At the r2SCAN ΔSCF on r2SCAN+rVV10 geometries level, a C atom (in C3H9Si; bonded to 3 H and Si; one of 3 alike) of the adsorbed product of the step O-H* + SiMe3(NMe2) → O-SiMe3* + HNMe2 on α-quartz SiO2(10-10) with 7.6 vicinal silanols per nm² (coverage 0.76 per nm²) (remark: not checked against measurements; the product may have lower forms) shows a core-level C 1s binding-energy shift (relative to C bonded to 3 H and Si in gaseous SiMe3(NMe2)) of -0.20 eV, an initial-state part of the C 1s shift (relative to C bonded to 3 H and Si in gaseous SiMe3(NMe2)) of 0.47 eV and a final-state (screening) part of the C 1s shift (relative to C bonded to 3 H and Si in gaseous SiMe3(NMe2)) of -0.67 eV.
According to ωB97M-V/SMD//B3LYP-D4, Ga–As oxidation by Br2(aq) in GaAs modeled as the GaCl2(H2O)-AsH2 cluster (3 further explicit waters, etchant at 1 mol/L, multistep oxidation) (remark: this method missed its lab check; includes the metal's uptake of water; the metal may hold too few waters) has a Gibbs energy of the product complex relative to the separated reactants (25 °C) of -198.3 kJ/mol.
According to r2SCAN+rVV10, HfO2:(Y,Nb) in the polar Pca2₁ phase, on 12.5% and 12.5% of cation sites respectively (stress-free, one quasi-random Hf24Y4Nb4O64 cell, single domain, axis 1 the long one and 3 along the polarization as counted from fluorite) (remark: not checked against measurements) has an elastic constant C44 of 90 GPa, an elastic constant C55 of 87 GPa and an elastic constant C66 of 129 GPa.
At the harmonic transition-state theory on rev-vdW-DF2 level, the reaction iPr-dad* → 2 CH3CH(CH3)NCH* on Ni(111) (iPr-dad: 1,4-diisopropyl-1,4-diazabutadiene) (remark: this method missed its lab check on barriers) shows a log10 of the forward rate constant in s⁻¹ (200 °C) of 8.7, a log10 of the forward rate constant in s⁻¹ (300 °C) of 9.5, a log10 of the forward rate constant in s⁻¹ (400 °C) of 10.1, a log10 of the backward rate constant in s⁻¹ (300 °C, per site at unit coverages) of 7.3 and a log10 of the reaction probability per collision from the gas (300 °C) of 0.0.
At the GGA-PBEsol level, Mn at the Cu/TaN coincidence phase boundary, (111) plane of Cu against the Ta-terminated (0001) plane of WC-type TaN (one solute atom per 0.66 nm², matched at 4:3 surface cells, rotated by 30°, TaN strained by -0.6% and -0.6%) (remark: not checked against measurements; an idealized interface, with no sites tried inside the TaN) shows a segregation energy from a substitutional site in bulk Cu (negative if bound) (most stable site) of -0.04 eV.
According to r2SCAN-D4//ωB97X-D3(BJ), dissociative ionization of gaseous WF4(NH2) into WF3(NH2) + F⁺ + 2 e⁻ by electron impact (remark: not checked against measurements) has a thermochemical threshold energy at 0 K of 23.05 eV.
At the rev-vdW-DF2 level, HCO adsorbed on NiAl(110) exposing both Al and Ni atoms (remark: this method missed its lab check) shows a formation energy (against CH4(g), H2O(g) and H2(g)) of 1.67 eV.
At the r²SCAN level, a free-standing (111) nanofilm (thickness 1.1 nm) of elemental rhodium (space group Fm-3m, cubic) (5 atomic layers) (remark: this method missed its lab check on elements' work functions; magnetic here, unlike the bulk, perhaps spuriously) shows a work function of 5.18 eV.
At the r2SCAN+rVV10 level, HCOOH adsorbed on AlN(0001) with NH2 on 3/4 of the top Al atoms and NH3 on the remaining 1/4 (coverage 1.00 per nm², intact) (remark: the slab has an unscreened polarization field; at best metastable, as a reacted form is lower in r2SCAN+rVV10) shows a shortest hydrogen bond (O-H···N, from the adsorbate's H to the acceptor) of 1.64 Å, a largest change in O-H bond length on adsorption of 0.070 Å, a largest change in C-O bond length on adsorption of -0.029 Å and a largest change in C-H bond length on adsorption of 0.003 Å.
According to r2SCAN+rVV10, an inhibitor layer of acetic acid (bound by AcOH → C2H3O2* + ½ H2) on clean Co(0001) (1.47 nm² cell) (remark: this method missed its lab check on layers' densities and losses) has a reaction energy per added molecule (from 4.8 to 5.4 per nm²) of -1.34 eV, a reaction energy per added molecule (from 5.4 to 6.1 per nm²) of -1.24 eV, a reaction energy per added molecule (from 6.1 to 6.8 per nm²) of -0.90 eV and a reaction energy per added molecule (from 6.8 to 7.5 per nm²) of 0.03 eV.
At the transition-state theory on RPBE with r2SCAN+rVV10's prefactor level, a single Al adatom on Al(100) (remark: the same calculation in r2SCAN+rVV10 missed its lab check on barriers) shows a rate per path of hopping in the easiest direction (25 °C) of 1900 s⁻¹, a rate per path of hopping in the easiest direction (100 °C) of 160000 s⁻¹, a rate per path of hopping in the easiest direction (250 °C) of 2.6e+07 s⁻¹ and a rate per path of hopping in the easiest direction (400 °C) of 4.5e+08 s⁻¹.
According to HSE06, a Si dangling bond (backed by three O) with added H near the interface of SiO2 on Si(001) (3.1 Å into the amorphous SiO2 from interface 1) (remark: one site in one model; a lower structure may be missing; this method missed its lab check) has a binding energy (positive if bound) relative to interstitial H 2.3 Å into the amorphous SiO2 (Fermi level at the VBM of Si) of 2.70 eV and a binding energy (positive if bound) relative to interstitial H 2.3 Å into the amorphous SiO2 (Fermi level at mid-gap of Si) of 3.52 eV.
At the PBE0-D3(BJ)//ωB97X-D3(BJ) level, the SF5⁺ + F + 2e⁻ channel in electron ionization of gaseous SF6 (remark: not checked against measurements) shows a thermochemical threshold energy at 0 K of 13.90 eV.
According to r2SCAN+rVV10, Nd-substituted polar orthorhombic ZrO2 with Nd on 6.25% of cation sites and 1.56% of the O sites vacant to compensate it (stress-free, one quasi-random Zr30Nd2O63 cell, uniform polarization reversal with oxygen crossing the cation planes, through Pbcm) (remark: not checked against measurements) has a switching barrier of 125.1 meV per formula unit, an energy of the reversed state relative to the start, with the dopants left in place of 4.3 meV per formula unit and a spontaneous polarization (half the charge switched along c) of 65.7 μC/cm².
According to ωB97M-V without VV10//ωB97X-D3(BJ), gaseous SnF(NH2)2 (name: diamidofluorotin) has a dipole moment of 3.55 D.
At the r²SCAN level, a Zn atom (bonded to 4 O; 2.36 Å from the defect) at interstitial H (charge +1; as a hydroxyl; nearest metals Zn at 2.4 Å, Zn at 2.5 Å, Zn at 2.6 Å, Ga at 2.6 Å and In at 2.6 Å) in melt-quenched amorphous InGaZnO4 (quench rate 270 K/ps) (remark: such values missed their lab check; a learned potential made the glass) shows a quadrupole coupling C_Q of ⁶⁷Zn of -27.4 MHz and a field-gradient asymmetry η of 0.88.
According to PBE0-D3(BJ)//ωB97X-D3(BJ), the gas-phase dissociation RuCp(CO)2 → Ru(CO)2 + Cp (remark: not checked against measurements) has a bond dissociation energy at 0 K of 4.06 eV.
According to ωB97M-V//ωB97X-D3(BJ), gaseous CoH(CO)2 (name: dicarbonylhydridocobalt) (remark: not checked against measurements; spin-contaminated) has a vertical ionization energy of 8.44 eV and a vertical electron affinity of 0.78 eV.
According to optB88-vdW on rev-vdW-DF2 geometries, an ordered monolayer of the phosphonic acid C18H39O3P (R-PO(OH)2 → RPO3* + H2, R = octadecyl) on uncoated TiN(100) substrate (3.2 molecules per nm², 2 per cell) (remark: not checked against measurements) has a reaction energy per molecule (from the uncoated surface and the gas, negative if favourable) of -5.28 eV.
At the r²SCAN level, monoclinic ZrO2, space group P21/c, doped with barium (3.12% of cation sites) and containing 1.56% compensating oxygen vacancies (clamped to the polar phase's (111) plane at +3% biaxial strain, in its own lowest orientation, one quasi-random Zr31BaO63 cell) (remark: not checked against measurements) shows a computed band gap (counting any defect levels) of 4.2 eV.
At the GGA-PBEsol level, Ruddlesden-Popper Sr2ZrO4 (stress-free, space group P42/ncm, the ideal Ruddlesden-Popper cell's axes a ≤ b, single domain at 0 K and fixed strain) shows a static permittivity along a of 27.3, a static permittivity along b of 27.3 and a static permittivity along c of 15.4.
According to PBEsol ΔSCF on r2SCAN geometries, an O atom (bonded to 1 Al at 1.85 Å and 3 Hf at 2.04 to 2.76 Å; 1.8 Å into the amorphous HfO2 from the electrode's outer plane) in a stack of Ti3AlC(001)/a-HfO2/Ti3AlC(001) stack (remark: atoms' shifts narrowly missed their lab check; one small model of the interface; the stack's own moments are left out; the oxide's binding energies are probably too high) has a core-level O 1s binding energy (from the Fermi level, calibrated to one measured line) of 530.94 eV.
At the optB88-vdW//rev-vdW-DF2 level, cyclo[CCH2CHCHCHCHCH2CH] adsorbed on Al-terminated θ-CuAl2(001) (remark: the same calculation in rev-vdW-DF2 missed its lab check) shows a formation energy (against CH4(g) and H2(g)) of 8.09 eV.
According to r2SCAN ΔSCF on r2SCAN+rVV10 geometries, an N atom (bonded to 3 Si, and to Si of the surface) of intact adsorbed trisilylamine on clean NiSi(010) surface (indexed in Pnma with b as the shortest axis) (coverage 0.89 per nm²) (remark: its lab check passed, but had no case like this; the thin slab distorts; the surface is metastable, as it has a lower form; partly dissociated, with a bond stretched by over 18%; at best metastable, as a reacted form is lower) has a core-level N 1s binding energy (from the Fermi level, calibrated to one measured line) of 398.61 eV.